{"formula": "amorphous HfO2 with 6.7 OH groups/nm²", "case": "Hf atom (bonded to 4 N, and to O of the surface) of intact adsorbed Hf(NMe2)4, θ = 0.84 nm⁻²", "xc": "PBEsol ΔSCF on r²SCAN+rVV10 geometries", "remark": "not checked against measurements; one small patch, and a learned potential made the glass; at best metastable, as a reacted form is lower; a bond of the surface opens; less sure for a transition metal in a compound", "Hf 4f7/2 BE shift vs. Hf coordinated by 4 N in a free TDMAH molecule [eV]": -0.17}
{"formula": "α-cristobalite SiO2(101) with 4.9 Q³ silanols/nm²", "case": "Hf atom (in a molecule with no bond to the surface; bonded to O and 11 C) of intact adsorbed Hf(MeCp)2Me(OMe), θ = 0.61 nm⁻²", "xc": "HSE06 ΔSCF on r²SCAN+rVV10 geometries", "remark": "not checked against measurements; less sure for a transition metal in a compound", "core-level Hf 4f7/2 binding-energy shift (relative to Hf bonded to O and 11 C in gaseous Hf(MeCp)2Me(OMe)) [eV]": 0.34}
{"formula": "gaseous hafnium tetrabromide (HfBr4)", "case": "Hf atom (bonded to 4 Br), isolated gas-phase molecule", "xc": "RPBE ΔSCF on r²SCAN+rVV10 geometries", "remark": "its lab check passed, but lacked some of these elements; less sure for a transition metal in a compound", "Hf 4f7/2 BE shift from Hf with 4 bonded Cl neighbors in HfCl4 vapor [eV]": -0.44}